Compound	Space group	Theory	Magnetic moment [μB per atom]
TlMgCl₃	Pnma, No. 62	r²SCAN	0.00